optB88-vdW run on Pb4HgSe3Te2 in R3m, no. 160 (remark: doubtful) finished: conduction-band effective mass = 0.21 m0